Calculated properties

Formula, Symmetry, Case, Method, Remark, Result
a-InGaZnO₄ (cooling rate 3 K/ps), -, nearest metal to an H on metal at an O vacancy holding two H (charge 0), LAK on r2SCAN geometries, "such values missed their lab check, which had only other elements; a learned potential made the glass; some sites include a lasting rearrangement of the glass", size of the quadrupole coupling C_Q of ¹¹⁵In (mean over 7 sites where that is In) 306 MHz; size of the quadrupole coupling C_Q of ¹¹⁵In (lowest of 7 sites where that is In) 154 MHz; size of the quadrupole coupling C_Q of ¹¹⁵In (highest of 7 sites where that is In) 397 MHz; scatter (1σ) of the size of the quadrupole coupling C_Q of ¹¹⁵In (over 7 sites where that is In) 90 MHz
one C atom on free-standing pristine graphene, -, -, r2SCAN+rVV10, barely checked against measurements, "binding energy (at its deepest site, against the free atom, positive if bound) 1.00 eV"
"solution-phase oxidation by HO₂⁻ of the Ge–Si linkage in Ge(SiH₃)(OH)₂–SiH₃ (a cluster mimicking SiGe, with water as solvent)", -, "2 further explicit waters, etchant at 1 mol/L, multistep oxidation", r2SCAN-D4/SMD//B3LYP-D4, this method missed its lab check; the change with temperature is unreliable; ωB97M-V's barriers for Ge and SiGe are far above those from measured etch rates, "log10 of the Eyring rate per bond in s⁻¹ (80 °C, 1 mol/L of etchant) 8.6"
"aqueous cleavage of the In-O bond of In(OH)2(H2O)-OSn(OH)3 (a cluster model of an oxide of In, Ga, Zn or Sn, such as IGZO or ITO) by oxalic acid", -, "3 further explicit waters, etchant at 1 mol/L, a path on which the metal first binds the new group", LC-ωPBE-D3(BJ)/SMD//B3LYP-D4, "this method missed its lab check; includes the metal's uptake of water; the metal may hold too few waters; forms with a further bridge, which can be much lower, were left out", "Gibbs energy of the reactant complex relative to the separated reactants (25 °C) -58.2 kJ/mol; Gibbs energy of the first transition state relative to the separated reactants (In-O forms, 25 °C) -25.4 kJ/mol; Gibbs energy of the first intermediate relative to the separated reactants (with the bond whole and a new group other than water on the metal, 25 °C) -122.6 kJ/mol; Gibbs energy of the second intermediate relative to the separated reactants (with the bond whole and a new group other than water on the metal, 25 °C) -155.3 kJ/mol; Gibbs energy of the product complex relative to the separated reactants (25 °C) -48.9 kJ/mol"
the gas-phase protolysis Ta(CH3)3ClI + HI → Ta(CH3)3I2 + HCl, -, -, ωB97X-D3(BJ), -, reaction entropy at 298 K and 1 bar -12.0 J/(mol K); zero-point contribution to the reaction enthalpy 2.1 kJ/mol
a-InZnO (In:Zn = 2:1), -, "Zn atom (bonded to 4 O; 3.76 Å from the defect) at an O vacancy holding two H (charge +2; as one H on metal and a hydroxyl; the missing O was bonded to 4 In; nearest metals In at 2.1 Å, In at 2.3 Å, In at 2.3 Å, In at 2.7 Å and Zn at 3.7 Å)", HSE06 on r2SCAN geometries, such values missed their lab check; a learned potential made the glass, quadrupole coupling C_Q of ⁶⁷Zn 17.7 MHz
amorphous In-Ga-Zn oxide (In:Ga:Zn = 4:2:3), -, "H atom (neighbours In at 1.80 Å (which has 4 O), Zn at 1.85 Å (3 O); nearest O at 2.80 and 2.81 Å) at an O vacancy holding one H (charge 0; as H on metal; the missing O was bonded to 2 In and 1 Zn; nearest metals Zn at 1.8 Å, In at 1.8 Å, In at 3.3 Å, Ga at 3.5 Å and In at 3.5 Å)", LAK on r2SCAN geometries, a learned potential made the glass; it may ionize in a larger cell; this form is never the stable one in HSE06, net s spin on the atom (in its PAW sphere) 0.005 electrons
Co1 Ge2 Y1, Cmcm, -, GGA-PBEsol, not checked against measurements, ballistic conductance per area (across the (001) plane) 0.710 ×10¹⁵ S/m²; ballistic conductance per area (across the (100) plane) 0.613 ×10¹⁵ S/m²; ballistic conductance per area (across the (010) plane) 0.317 ×10¹⁵ S/m²; ballistic conductance per area (across the (110) plane) 0.602 ×10¹⁵ S/m²; ballistic conductance per area (across the (101) plane) 0.676 ×10¹⁵ S/m²; ballistic conductance per area (across the (011) plane) 0.696 ×10¹⁵ S/m²
lithium fluoride, Fm3̄m, "in shear on (111) along [11-2], other stresses relaxed", RPBE, -, true shear stress (at 1.4% shear strain) 0.41 GPa; true shear stress (at 3.5% shear strain) 1.05 GPa; true shear stress (at 7% shear strain) 2.12 GPa; true shear stress (at 10.5% shear strain) 3.14 GPa; true shear stress (at 14% shear strain) 4.07 GPa; true shear stress (at 17.5% shear strain) 4.86 GPa
conversion of Al(CH₃CH(CH₂)CH₃)3 and RuCl₄ into Al(CH₃CH(CH₂)CH₃)3Cl and RuCl₃ (all adsorbed) on the aluminum-terminated (100) face of RuAl, -, -, harmonic transition-state theory on rev-vdW-DF2, this method missed its lab check on barriers; a bond is so stretched that an adsorbate may be little more than its pieces; further bonds break past the saddle, "log10 of the backward rate constant in s⁻¹ (300 °C, per site at unit coverages) 6.1"
a-HfO₂ with OH coverage of 6.7 nm⁻², -, "C atom (bonded to 2 H, N and C) of intact adsorbed HNEtMe, coverage 0.84 per nm²", r2SCAN on r2SCAN+rVV10 geometries, "one small patch, and a learned potential made the glass", "Bader charge of C (ground state) 0.38 e; Bader charge of C (with the core hole, counting its charge) -0.77 e; adsorbate's gain of Bader electrons with the core hole (which overstates the charge transfer) 0.11"
isolated Ir adatom on an h-BN monolayer, -, -, r2SCAN+rVV10, this method missed its lab check on metal adatoms; functionals disagree on its spin, adsorption energy from the free atom (negative if bound) -1.061 eV
interstitial phosphorus in the subsurface region of stepped Ir(211), -, "1.4 P atoms/nm², most stable site up to 2.15 Å deep", rev-vdW-DF2, "this method missed its lab check on pure metals; a host atom moved far off its site; metastable, as a structure with a displaced host atom lies lower", "absorption energy (P taken from gaseous PH3 minus 3/2 H2, negative if exothermic) -0.05 eV; energy relative to P on the surface 2.76 eV"
amorphous In-Ga-Zn oxide (In:Ga:Zn = 4:1:1), -, "O atom (bonded to 2 In and 1 Ga; 3.11 Å from the defect) at interstitial H (charge -1; as a hydroxyl; nearest metals Zn at 2.4 Å, In at 2.7 Å, In at 3.1 Å, Ga at 3.1 Å and Ga at 3.2 Å)", r²SCAN, "not checked against measurements; a learned potential made the glass; it may ionize in a larger cell; metals trap two of the electrons, and in HSE06 such forms are almost never as stable as charge +1; includes a lasting rearrangement of the glass; without the cell's charged background, about 0.2 eV higher per unit of positive charge; with the core hole its sign may differ", initial-state O 1s binding-energy shift (relative to its element's mean in the defect-free film) 0.25 eV; initial-state O 1s binding-energy shift (relative to the same atom without the defect) 0.04 eV
the gas-phase ion-pair formation e⁻ + Y(NH2)(NMe2)2 → Y(NH2)(NMe2)⁺ + NMe2⁻ + e⁻, -, -, r2SCAN-D4//ωB97X-D3(BJ), not checked against measurements, thermochemical threshold energy at 0 K 8.18 eV
copper, Fm3̄m, "Co-Mn complex formed by replacing two Cu atoms with one Co and one Mn, 108-site supercell, 2.56 Å apart, on lattice sites 2.53 Å apart, sharing 4 host neighbours, parallel moments", PBEsol on rescaled r2SCAN geometries, the same calculation in r2SCAN missed its lab check on indium's pairs in Cu and Ag, binding energy (positive if they attract) 0.189 eV
wurtzite GaN, P63mc, "Zn on Ga's site next to interstitial F, in its lowest form at each charge", HSE, the pair may not be bound; not checked against measurements, transition level above the valence band top at a hydrostatic volume change of -1.5% (-1/-2) 1.437 eV; transition level above the valence band top at a hydrostatic volume change of +1.5% (-1/-2) 1.466 eV; transition level above the valence band top at -2% biaxial strain in the (001) plane (-1/-2) 1.496 eV; transition level above the valence band top at -1% strain under uniaxial stress along [100] in the most favourable orientation (-1/-2) 1.422 eV; transition level above the valence band top at +1% strain under uniaxial stress along [100] in the most favourable orientation (-1/-2) 1.408 eV
"fully OH-capped 4H-SiC(0001) surface, one OH per topmost Si", -, "ordered monolayer of the aminosilane C8H21NSi (O-H* + R-SiMe2(NMe2) → O-SiMe2R* + HNMe2, R = butyl), 2.44 molecules per nm², 1 per cell", rev-vdW-DF2, this kind of calculation missed its lab check; on the hexagonally stacked one of this polytype's two terraces; such tilts were far too large, tilt of the tails from the surface normal 55 degrees
Ta diffusion along the (21-31) twin boundary in hcp Ru, -, -, GGA-PBEsol, the same calculation in r2SCAN missed its lab check, segregation energy from its most stable site in bulk Ru (negative if bound) -0.64 eV
molybdenum, Im3̄m, diffusion of interstitial I, RPBE on rescaled r2SCAN geometries, "not checked against measurements; the small cell strains the interstitial, raising its energy; the small cell strains the saddle, raising its energy", migration barrier for diffusion in three dimensions (without zero-point energy) 0.53 eV; migration barrier for diffusion in three dimensions (with zero-point energy from r2SCAN) 0.52 eV
scission of surface-bound Co(CO)₂(NO) into surface-bound Co(CO)₂ and NO on the Al/Co termination of CoAl(110), -, -, harmonic transition-state theory on RPBE//rev-vdW-DF2, a ligand is bound by another atom than usual, "log10 of the backward rate constant in s⁻¹ (300 °C, per site at unit coverages) 4.9"
"hydroxylated α-cristobalite SiO₂(101) (single silanols, 4.9 OH/nm²)", -, "reaction O-H* + ZnMe2 → O-ZnMe* + CH4 (first ligand exchange), 1.63 nm² cell", RPBE//r2SCAN+rVV10, not checked against measurements, "adsorption energy before reaction (negative if bound) 0.20 eV; reaction energy (from the separated reactants to the separated products) -0.79 eV; reaction energy (from the separated reactants to the adsorbed products, before desorption) -0.68 eV; desorption energy of the gaseous product -0.11 eV"
amorphous In-Zn oxide (In:Zn = 1:5), -, "O vacancy with one H 2.0 Å away (charge 0; as H on metal; the missing O was bonded to 4 Zn; the metals nearest to the vacant site are Zn at 1.9 Å, Zn at 1.9 Å, Zn at 2.3 Å, Zn at 2.4 Å and Zn at 3.4 Å)", HSE06 on r2SCAN geometries, not checked against measurements; a learned potential made the glass; it may ionize in a larger cell; this form is never the stable one in HSE06, "standard deviation of the whole ESR pattern from In, Ga and H hyperfine splittings 6.9 mT; standard deviation of the whole ESR pattern from In, Ga and H hyperfine splittings (without the nucleus that adds most) 4.0 mT; participation ratio of the spin (as a share of a cell of about 150 atoms) 0.065"
"heavily fluorine-doped GaN (P63mc, 2.78% of the nitrogen replaced, 1.2×10²¹ dopant atoms/cm³)", -, "periodic array of neutral dopants, at the undoped r2SCAN lattice, site symmetry m, no spin-orbit coupling", r²SCAN, not checked against measurements, theoretical band gap of the undoped host 2.327 eV
"Y-doped β-Ga₂O₃ (C2/m, 8.33% of Ga sites substituted, 3.2×10²¹ cm⁻³)", -, "periodic array of neutral dopants, site beside 6 O, at the undoped r2SCAN lattice, no spin-orbit coupling", r²SCAN, not checked against measurements, theoretical band gap of the undoped host 2.965 eV; theoretical gap between the doped cell's filled and empty bands (at the sampled k-points) 3.293 eV
a-InGaO (In:Ga = 1:5), -, "O atom (of a hydroxyl; neighbours Ga at 1.87 Å (which has 5 O), In at 2.19 Å (6 O); H at 1.040 Å; 1.04 Å from the defect) at interstitial H (charge +1; as a hydroxyl; nearest metals Ga at 2.3 Å, Ga at 2.5 Å, In at 2.5 Å, Ga at 2.6 Å and Ga at 3.0 Å)", HSE06 ΔSCF on r2SCAN geometries, "a learned potential made the glass; without the cell's charged background, about 0.2 eV higher per unit of positive charge", core-level O 1s binding-energy shift (relative to its element's mean in the defect-free film) 0.16 eV
2H-tungsten diselenide, P6₃/mmc, "Cl-for-Se substitution adjacent to a Ta-for-W substitution, 2H polytype, at the measured lattice, charge 0, atom: Ta with 1 Cl at 2.50 Å and 5 Se at 2.54 to 2.56 Å, part of the defect", HSE06 ΔSCF on r2SCAN geometries, "such values missed their lab check, which had only other elements; the frozen core may make Ta's shifts 10 to 20% too large", core-level Ta 4f binding-energy shift (relative to Ta on W's site at charge -1) 0.69 eV
MgO, Fm-3m, "Sc on Mg's site next to Ti on Mg's site, charge 0, spin 3/2, about C2v symmetry, nucleus: O with 4 Mg at 2.01 to 2.14 Å, 1 Sc at 2.12 Å and 1 Ti at 2.17 Å, 2.17 Å from the atom with the most spin, mean of 2 alike", r2SCAN on HSE06 geometries, -, quadrupole coupling eQVzz/h of ¹⁷O 0.59 MHz; net spin on the atom (in its Voronoi cell) 0.088 electrons
the reaction 2 AlH3(N(CH3)3)(g) + 2 WOCl4(g) → W(s) + WO2Cl2(g) + 2 AlCl3(g) + 2 N(CH3)3(g) + 3 H2(g), -, -, rev-vdW-DF2, "this method missed its lab check, putting depositions too far uphill", electronic reaction energy -4.09 eV; reaction free energy with each gas at 1 bar (200 °C) -6.77 eV; reaction free energy with each gas at 1 bar (300 °C) -7.28 eV; reaction free energy with each gas at 1 bar (400 °C) -7.80 eV
β-Si3N4, P63/m, "Tc on Si's site, charge +1, spin 1, about Cs symmetry, nucleus: Si with 4 N at 1.71 to 1.75 Å, 3.13 Å from the atom with the most spin", HSE, the isotropic part lacks core polarization, isotropic ²⁹Si hyperfine coupling a -6.67 MHz; axial ²⁹Si hyperfine coupling b (A∥ = a + 2b) -1.11 MHz
SiO2 on Si0.75Ge0.25(001) strained to Si, -, Si atom (bonded to 4 O at 1.60 to 1.65 Å; 4.8 Å from the defect's centre; 3.0 Å into the amorphous SiO2 from the interface) at interstitial H (charge +1; 4.8 Å into the amorphous SiO2 from the interface) in a stack, PBEsol ΔSCF on HSE06 geometries, atoms' shifts narrowly missed their lab check; one small model of the interface; the alloy is an ordered stand-in; the frozen core made Si's shifts 12% too large in test molecules; includes this model's interface dipole, core-level Si 2p binding-energy shift (relative to the mean line inside the Si0.75Ge0.25 without the defect) 4.19 eV; initial-state part of the Si 2p shift (relative to the mean line inside the Si0.75Ge0.25 without the defect) 2.04 eV; final-state (screening) part of the Si 2p shift (relative to the mean line inside the Si0.75Ge0.25 without the defect) 2.15 eV
"thermal ALD of TiSi2 on Si/Ti-terminated C54-TiSi2(131) (axes a < b < c) from TiCl4, then SiH2I2", -, "doses: 10 Pa for 2 s then 100 Pa for 10 s, with 5 s purges", a mean-field microkinetic model on optB88-vdW//rev-vdW-DF2 (worse than guessing on published processes), "this model missed its lab check; some by-products' volatility is assumed; no growth of TiSi2; that may be false, as this functional puts deposition too far uphill", net Si growth per cycle (400 °C) 0.062 atoms/nm²; net Ti growth per cycle (400 °C) 0.031 atoms/nm²